Crystal & Space group & Theory & Compression modulus [GPa] \\
\hline
TlZnB5O10 & Ibam & r2SCAN meta-GGA & 119 \\
Ti$_{16}$Ge$_{5}$N$_{12}$ & P-6m2, hexagonal & DFT (PBEsol) & 218 \\
Co$_{2}$TcO$_{4}$(OH)$_{3}$ & P-3, trigonal & r2SCAN+U+rVV10 & 26 \\
SrCuAs & P6$_{3}$/mmc, hexagonal & r2SCAN meta-GGA & 64 \\
TcAs2 & Im-3m & r2SCAN+rVV10 & 162 \\
Sn5Sb2Te8 & I4/mmm & r2SCAN meta-GGA & 43 \\
TaSi$_{2}$AsP$_{3}$ & Pnma, orthorhombic & r2SCAN meta-GGA & 40 \\
Hg3Zn5Sn8P16 & C2 & r2SCAN+rVV10 & 73 \\
Mn$_{6}$Fe$_{2}$NbN$_{9}$ & C2/m, monoclinic & r2SCAN meta-GGA & 192 \\
Ti$_{4}$Fe$_{3}$Co & R-3m, rhombohedral & r2SCAN meta-GGA & 143 \\
BiCu3Se4 & I-42m & r2SCAN meta-GGA & 64 \\
Sr$_{10}$Ca$_{2}$Ga$_{4}$Al$_{10}$O$_{32}$Te & I-4, tetragonal & r2SCAN meta-GGA & 93 \\
BiNb$_{5}$O$_{15}$ & P-1, triclinic & r2SCAN meta-GGA & 116 \\
Ta2VB6 & P6/mmm & DFT (PBEsol) & 310 \\
AgBiO$_{2}$ & R-3m, rhombohedral & r2SCAN+rVV10 & 102 \\
Na4Al3Ge20 & Pm-3n & r2SCAN+rVV10 & 62 \\